Calculated properties

| Formula | Space group | Theory | Remark | Magnetic moment [μ_B/atom] |
|---|---|---|---|---|
| Eu2MoO4 | Pbca | r²SCAN+U | the magnetic order is undecided | 0.00 |
| EuTiCr3As5 | P3m1 | DFT-r2SCAN | the magnetic order is undecided | 0.45 |
| WFe | Cmmm | DFT-r2SCAN | - | 0.00 |
| SrFe₂O₅ | C2/c | r²SCAN+U | - | 0.00 |
| NbO-type molybdenum mononitride | - | DFT-r2SCAN | - | 0.00 |
| SrCuAsF7 | P-1 | DFT-r2SCAN | the magnetic order is undecided | 0.10 |
| LaMnNi2 | P2/c | DFT-r2SCAN | - | 0.00 |
| antiperovskite Sr3SbN | Pm-3m | DFT-r2SCAN | - | 0.00 |
| Ba₂Ge₂Bi | Pmc2₁ | DFT-r2SCAN | - | 0.00 |
| Ti₃Os₂O₁₀ | P4₂/mnm | r²SCAN+U | - | 0.00 |
| GeSe2S | Pna21 | DFT-r2SCAN | - | 0.00 |
| ScBeCH | P6₃mc | DFT-r2SCAN | - | 0.00 |